| crystal | symmetry | system | method | electron effective mass [electron masses] |
|---|---|---|---|---|
| monoclinic BiSbTe$_{3}$ | C2/m | free-standing 2D crystal, 2 layers | PBE+D3(BJ) | 0.09 |